formula  symmetry  case  measured  method  remark  γ_surf [J m-2]
Cu4Zn4Al  I4/mmm  (100) surface, 7.8 Å film  -  HSE06  doubtful: it includes the strain energy of another functional's geometry  1.3
Au4Cu  I4/mmm  (101) face, 8.5 Å film  Cu0.2Au0.8 (alloy): mean surface energy = 1.14 J/m² (1123 K)  PBEsol  -  1.3
WPd3  Pmmn  (100) surface, 6.8 Å film  -  HSE06  doubtful: it includes the strain energy of another functional's geometry  2.1
BaMn2PAs  I4mm  (100) surface, 3.8 Å film  -  optB88-vdW  doubtful: it includes the strain energy of another functional's geometry  1.3
Ta2Mo9  P-1  (001) face, 13.6 Å film  -  EAM (force field)  -  2.7
GaAl2BP4  P3m1  (11-20) face, 9.2 Å film  -  SevenNet-l3i5 (machine-learned potential)  -  0.4
scandium sesquitelluride (Sc2Te3)  Fddd  (001) face, 6.1 Å film  -  LDA  doubtful: it includes the strain energy of another functional's geometry  0.5
NbPd  C2/m  (100) face, 9.1 Å film  -  r²SCAN  -  2.0
AgBiF4  I41md  (100) face, 11.5 Å film  -  BLYP  doubtful: it includes the strain energy of another functional's geometry  0.2
NiAs-type cobalt monosulfide  P63/mmc  (10-10) face, 8.6 Å film  -  MS-PBEl  doubtful: it includes the strain energy of another functional's geometry  0.6
MgYZn  P-62m  (10-10) face, 12.9 Å film  -  PBEsol  -  1.3
NiAgF2  R-3m  (11-20) surface, 5.8 Å film  -  PBEsol  -  0.7